Simulation summary

Compound	Space group	Method	Decomposition energy (negative if stable) [meV/atom]
Cu2PdGeO5	P-1	r²SCAN	24